DFT results

a-InGaZnO (In:Ga:Zn = 5:1:3), Zn atom (neighbours O at 1.82, 1.84 and 1.99 Å; nearest metal Ga at 2.78 Å; 2.66 Å from the defect) at an O vacancy (charge +2; the missing O was bonded to 1 Ga and 2 Zn; nearest metals Zn at 2.4 Å, Ga at 2.5 Å, Zn at 2.7 Å, Zn at 3.0 Å and Zn at 3.4 Å) | LAK ΔSCF on r²SCAN geometries (remark: not checked against measurements; a learned potential made the glass; includes a lasting rearrangement of the glass; without the cell's charged background, about 0.2 eV higher per unit of positive charge) | ΔBE(Zn 2p) relative to the Zn mean in the defect-free film: 0.78 eV
Ca-doped antipolar orthorhombic Pbca HfO2 with 3.12% Ca on the cation sites and 1.56% charge-compensating O vacancies on the O sites, in-plane lattice fixed to the polar phase's (001) plane at -3% biaxial strain, most stable orientation of this phase, one Hf31CaO63 special quasirandom structure | HSE06 on r²SCAN+rVV10 geometries (remark: not checked against measurements) | E_HOMO − E_HOMO(polar Pca2_1 film), anion-aligned: -0.19 eV | lowest unoccupied level relative to that of the polar Pca21 film, aligned at the anions: 0.05 eV
bare TiN(100) surface, reaction [C6H6N]* + Mo(PhEt)2 → [C6H6N]Mo(PhEt)* + PhEt (Mo(PhEt)2 = bis(ethylbenzene)molybdenum) at a full inhibitor layer of aniline (bound by aniline → C6H6N* + ½ H2; 4.5 per nm²), surface cell area 1.78 nm² | rev-vdW-DF2//r²SCAN+rVV10 (remark: not checked against measurements; from a constrained structure, not a true saddle) | ΔE‡ (from the adsorbed state): 6.41 eV
beta-Ga2O3 (space group C2/m), C on O's site, charge +3, spin 1/2, on the O site with 3 Ga at a mean 1.91 Å, about C1 symmetry, nucleus: Ga with 4 O at 1.79 to 1.94 Å, 2.67 Å from the atom with the most spin | HSE (remark: this charge is never the stable one) | ⁶⁹Ga quadrupolar coupling constant CQ: 37.3 MHz | quadrupolar asymmetry parameter ηQ: 0.69 | Voronoi spin population of the atom: 0.008 electrons | s-orbital spin population in the atom's PAW sphere: 0.004 electrons | local p-channel spin population (PAW-sphere projection): 0.006 electrons | integrated d spin density inside the atomic PAW sphere: 0.001 electrons
tetragonal perovskite BaTiO3, substitutional cobalt on the titanium site, dopant-favourable growth limit, (Δμ_Co, Δμ_Ti) = (-1.57, -8.32) eV with respect to the elements | r²SCAN with HSE06 band edges (remark: the perfect host is probably unstable at 0 K; not checked against measurements) | E_form at the VBM (q = +3): -0.64 eV | E_form at the VBM (q = +2): -0.37 eV | E_form at the VBM (q = +1): 0.28 eV | E_form at the VBM (q = 0): 1.25 eV | E_form at the VBM (q = -1): 2.25 eV | E_form at the VBM (q = -2): 3.89 eV
gaseous CoF3 | ωB97M-V//PBE0-D3(BJ) | ground-state spin multiplicity, M = 2S + 1: 5
gaseous GeH3(SiH3), name: (silyl)germane | CCSD(T)//ωB97X-D3(BJ) | first vertical ionization energy: 10.53 eV
a single Rh adatom at an A step (with a square microfacet) of Ir(111) | transition-state theory on r²SCAN+rVV10 (remark: this method missed its lab check on barriers) | interlayer mass-transport rate per path, hopping mechanism, downward, at 25 °C: 1500 s⁻¹ | interlayer mass-transport rate per path, hopping mechanism, downward, at 100 °C: 110000 s⁻¹ | interlayer mass-transport rate per path, hopping mechanism, downward, at 250 °C: 1.4e+07 s⁻¹ | interlayer mass-transport rate per path, hopping mechanism, downward, at 400 °C: 2e+08 s⁻¹
rhombohedral YOF, substitutional boron on the fluorine site | HSE | shortest B–O separation, defect charge 0: 1.47 Å | off-center distance of the B dopant, charge state 0: 1.01 Å | shortest B–Y separation, defect charge -2: 2.34 Å | off-center distance of the B dopant, charge state -2: 0.02 Å | shortest B–Y separation, defect charge -3: 2.24 Å | off-center distance of the B dopant, charge state -3: 0.03 Å
amorphous InGaZnO4, In atom (neighbours O at 2.13, 2.17, 2.20 and 2.32 Å; nearest metal Zn at 2.97 Å; 2.26 Å from the defect) with the most spin in its sphere at an O vacancy (charge +1; the missing O was bonded to 2 In, 1 Ga and 1 Zn; nearest metals Zn at 2.2 Å, In at 2.3 Å, In at 2.3 Å, Ga at 2.5 Å and Zn at 3.3 Å) | HSE06 on r²SCAN geometries (remark: a learned potential made the glass; the structure isn't a minimum in HSE06; it may ionize in a larger cell; this form is never the stable one in HSE06) | s-orbital spin population in the atom's PAW sphere: 0.179 electrons | l = 1 projected spin population in the atom's PAW augmentation sphere: 0.076 electrons | on-site d spin population (PAW sphere): 0.003 electrons
a-Si3N4 surface bearing 4.3 NH2 groups and 4.3 NH groups per nm², reaction N-H* + Ru(tmm)(CO)3 → N-Ru(CO)3(tmm·H)* (Ru(tmm)(CO)3 = tricarbonyl(trimethylenemethane)ruthenium) at a full inhibitor layer of butanal (bound by butanal → C4H8O*; 0.9 per nm²), surface cell area 1.16 nm², p = 10 Pa | transition-state theory on r²SCAN+rVV10 (remark: not checked against measurements; from a constrained structure, not a true saddle; its edge-sharing tetrahedra may be unusually reactive; one patch of a glass that a learned potential made; the slab has a lower form; the true top may be higher; with estimated vibrations) | Arrhenius activation energy Ea with the adsorbed state as initial state, T = 250 °C: 0.95 eV | log10 of the attempt frequency for reaction from the adsorbed state in s⁻¹ at 250 °C: 13.2 | decadic logarithm of the rate coefficient in s⁻¹ for reaction out of the adsorbed state at 250 °C: 4.0 | log10 of the rate constant of the reverse reaction in s⁻¹ at 250 °C: 7.4 | log10 of forward reaction events per site per second at 250 °C, disregarding the reverse reaction: -3.2
gas-phase reaction CH3CHCCCH2 → CH2CCCCH2 + H2 | rev-vdW-DF2//PBE0-D3(BJ) (remark: not checked against measurements) | reaction enthalpy at 298 K: 133.7 kJ/mol
Nb-for-Hf substitution at the (010)-plane 180° ferroelectric domain wall in o-phase (Pca2_1) HfO2, Pbca-like wall, tetragonal mode reversed, polar layers in registry, charge state +1, defect at (0, 0, 0) in the nonpolar parent cell, one defect per 53 Å² of wall | r²SCAN on r²SCAN+rVV10 geometries (remark: not checked against measurements; uncorrected for its images' field, which can attract the wall) | binding energy of the defect to the domain wall, positive for attraction: -0.006 eV | unsigned energy difference of the defect between the two domains: 0.000 eV
Si3Ge (P-4m2) with Te on 2.08% of the Si sites (7.5×10²⁰ cm⁻³), ordered alloy, periodic array of neutral dopants, site beside 2 Si and 2 Ge, at the undoped r2SCAN lattice, site symmetry mm2, no spin-orbit coupling | TASK on r²SCAN geometries (remark: the same calculation in HSE06 missed its lab check; another form is close in energy, and other methods may prefer it) | calculated shift in band-gap energy when the undoped host is given as many electrons, balanced by a uniform positive background charge: -0.044 eV
near-interfacial V_O in an amorphous Al2O3/InGaZnO4 bilayer, both layers amorphous, site in the amorphous Al2O3 film, 4.2 Å off interface 2, CN = 3 (Al), electron chemical potential at the a-InGaZnO4 VBM, with respect to O2 molecules | HISS (remark: one site in one model; not checked against measurements) | E_f (q = +1): 2.22 eV
(001) CuCl2 surface, reaction Cu(CH3)2* → Cu vacancy + Cu(CH3)2(g) at a top Cu atom (originally bonded to 4 Cl), 1.67 nm² supercell | RPBE//r²SCAN+rVV10 (remark: not checked against measurements; a lower magnetic state may exist; a state may be metastable; an electron also moves, which the equation doesn't show; its electronic state is in doubt) | energy cost of releasing the etch product from the surface into the gas phase: 1.65 eV
NH2OH + Sn(OH)3(OSn(OH)3) → Sn(OH)3(ONH2) + Sn(OH)4 (in water), solutes in molecular (undissociated) form, 1 M in pure water, implicit solvation only | LC-ωPBE-D3(BJ)/SMD//B3LYP-D4 (remark: checked against only a few measurements) | ΔG_rxn at 25 °C: 8.8 kJ/mol
Si(111), with one CH3 on each top Si atom, etch step (*Si)3Si(CH3) + HF(g) + H2O(g) → (*Si)2SiF(CH3) + *SiH + H2O(g) (HF breaking the Si-Si back bond, with H2O as the proton's relay), 1.15 nm² cell | rev-vdW-DF2//r²SCAN+rVV10 (remark: not checked against measurements) | pre-reaction coadsorption energy of the two molecules (negative values indicate binding): -0.63 eV | relative energy of the separated products (separated reactants = 0): 0.17 eV | reaction energy before product desorption (relative to isolated reactants): -0.04 eV | desorption energy E_des of the volatile product: 0.21 eV
the gas-phase dissociation AlHBr2⁻ → AlBr2⁻ + H | ωB97M-V//ωB97X-D3(BJ) (remark: not checked against measurements) | reaction energy for dissociation at 0 K: 1.96 eV
amorphous In-Ga-Zn oxide (In:Ga:Zn = 2:2:1), Ga atom (bonded to 5 O; 3.73 Å from the defect) at interstitial H (charge -1; as H on metal; nearest metals Zn at 1.6 Å, In at 2.0 Å, In at 3.3 Å, Ga at 3.4 Å and In at 3.6 Å) | r²SCAN (remark: such values missed their lab check; a learned potential made the glass; usually not the lowest form at this charge; includes a lasting rearrangement of the glass) | gallium-71 quadrupolar coupling C_Q: 7.6 MHz | ηQ: 0.15
a-InGaZnO (In:Ga:Zn = 2:1:1), 12 O atoms (those within 4 Å of the defect) at an O vacancy (charge +2; the missing O was bonded to 1 In, 2 Ga and 1 Zn; nearest metals Ga at 2.1 Å, Ga at 2.2 Å, In at 2.7 Å, Ga at 3.0 Å and Zn at 3.1 Å) | r²SCAN (remark: not checked against measurements; a learned potential made the glass; includes a lasting rearrangement of the glass; without the cell's charged background, about 0.2 eV higher per unit of positive charge) | site-averaged initial-state O 1s CLBE shift relative to the same sites without the defect: 0.07 eV
adsorbate-free Cu(111) surface, ordered monolayer of the sulfonic acid C6H6O3S (R-SO3H → RSO3* + ½ H2, R = phenyl), molecular coverage 4.55 nm⁻², 2 per periodic cell | r²SCAN+rVV10 on rev-vdW-DF2 geometries (remark: not checked against measurements) | energy of reaction per attached molecule starting from the unfunctionalised substrate and the gas (negative if downhill): -1.62 eV | work function of the unfunctionalized surface: 4.96 eV
alpha-Al2O3 (space group R-3c), substitutional chromium on the aluminum site, charge 0, spin 3/2, about C3 symmetry, nucleus: Al with 6 O at 1.84 to 1.98 Å, 3.26 Å from the atom with the most spin, mean of 3 alike | DD-PBE0 on HSE06 geometries (remark: the isotropic part lacks core polarization) | a_iso(²⁷Al): 2.64 MHz | b(²⁷Al) = (A∥ − A_iso)/2: 0.69 MHz
monoclinic HfO2, complex formed by the nitrogen interstitial and substitutional tantalum on the hafnium site, defect charge 0, O site with CN = 3, C1 point symmetry | r²SCAN | bond length r(N–O) in the defect centre: 1.486 Å | total spin magnetic moment: 0 Bohr magnetons
gaseous CoH2F, name: fluorodihydridocobalt | ωB97X-D3(BJ) (remark: a ground state's spin is unsure; a species has a lower, rearranged form) | Hirshfeld atomic charge of Co: 0.33 e | Hirshfeld charge on each H atom: -0.03 e | Hirshfeld atomic charge of F: -0.27 e
Ta at the (20-21)[1-210] symmetric tilt grain boundary in hcp Ru, substituting for Ru, 4.18 solute atoms per nm² | PBEsol + Landauer transport (remark: the same calculation in r2SCAN missed its lab check on pure metals' clean boundaries; may not be converged) | solute-induced increase in specific grain boundary resistance: 0.119 fΩ m² | RA product: 0.591 fΩ m² | R̄: 46.9 % | G/A (Landauer): 0.7939 ×10¹⁵ S/m²
a-InGaZnO (In:Ga:Zn = 3:1:1), O atom (bonded to 1 In and 3 Zn at 1.98 to 2.17 Å), defect-free quenched configuration #4 | LAK on r²SCAN geometries (remark: such values missed their lab check; a learned potential made the glass) | ¹⁷O quadrupole coupling constant (C_Q): 2.14 MHz
dissociative ionization of gas-phase ReI3 by electron impact to give ReI2⁺ + I + 2e⁻ | ωB97M-V//ωB97X-D3(BJ) (remark: not checked against measurements) | 0 K thermochemical threshold energy: 10.51 eV
the gas-phase reaction Al(CH3CH(CH2)CH3)2Cp → Al(CH3CH(CH2)CH3)2 + Cp | ωB97M-V//PBE0-D3(BJ) (remark: not checked against measurements) | reaction enthalpy at 298 K: 354.4 kJ/mol
Heusler ScNi2Ga | GGA-PBEsol (remark: not checked against measurements) | Sharvin conductance per unit area through the (001) plane: 0.765 ×10¹⁵ S/m² | Sharvin conductance per unit area through the (110) plane: 0.873 ×10¹⁵ S/m² | Sharvin conductance per unit area through the (111) plane: 0.944 ×10¹⁵ S/m² | orientation-averaged ballistic conductance per unit area: 0.868 ×10¹⁵ S/m²
SiO2(101) (α-cristobalite, single SiOH: 4.9 nm⁻²), P atom (bonded to 5 F, and to O of the surface) of intact adsorbed PF5, adsorption density 0.61 nm⁻² | HSE06 ΔSCF on r²SCAN+rVV10 geometries (remark: its lab check passed, but had no case like this; at best metastable, as a reacted form is lower) | P 2p3/2 binding energy (referenced to the vacuum level of the adsorbate-free surface, calibrated to one measured line): 142.81 eV
H in an interstitial position at the (211) twin GB of C11b WSi2, area per solute atom of 0.85 nm² | RPBE (remark: not checked against measurements) | segregation energy for the energetically preferred site, interstitial solute in bulk WSi2 as reference (negative = stable segregation): -0.80 eV